PtCo₂SiGe (Amm2), under 6 GPa pressure by v2-sregTM => electronic DOS in a window of about ±0.4 eV centered on the Fermi energy 0.579 states/eV per atom, largest single-site spin moment (m_max) 1.135 Bohr magnetons
Fe₂VS₄ (Cm) by MACE-MPA-0 (machine-learned potential) => enthalpy of formation -0.60 eV/atom
Co₇Ru₅ (P3m1) by optB86b-vdW (remark: doubtful: it includes the strain energy of another functional's geometry) => enthalpy of formation 0.12 eV/atom
YRu2BP (Cmcm) by LDA => electronic DOS in a window of about ±0.2 eV centered on the Fermi energy 0.471 states/eV per atom
CuPd₇ (Fm3̄m) by BEEF-vdW => atomic volume 15.4 Å^3/atom
Cu₂CaSrAs₂ (P3̄m1), [0001] axis strained uniaxially by -1.5% by LDA => electronic DOS in a window of about ±0.2 eV centered on the Fermi energy 0.106 states/eV per atom
LiF₂H (R3̄m), biaxially strained by +4.5% in the (112̄0) plane by PBEsol (remark: doubtful) => total (electronic + ionic) dielectric constant 12.3
SnB2O3F2 (P31m) by SevenNet-0 (machine-learned potential) => second-order elastic constant C44 15.19 GPa, Poisson's ratio from the Hill-averaged bulk and shear moduli 0.235, vL (polycrystal) 4.647 km s⁻¹, polycrystalline shear wave velocity 2.735 km s⁻¹, Debye characteristic temperature from elastic data 403.2 K
V₃TaGe₈ (Immm) by PET-OMat-S (machine-learned potential) => incompressibility 139 GPa
CuCaSbTe₃ (P2₁/m) by PBEsol => atomic volume 28.3 Å^3/atom
HgCd₇S₆Se₂ (P3m1) by HSE06 => volumetric mass density 5.245 g/cm³, nearest-neighbor distance averaged over all atoms 2.573 Å, a-axis length 4.219 Å, cell length c 27.47 Å, average nearest-neighbor distance at the 4-coordinate Hg site 2.619 Å
Mo₃Ta₄ (P6/mmm) by PET-MAD-S 1.6 (machine-learned potential) => atomic volume 17.2 Å^3/atom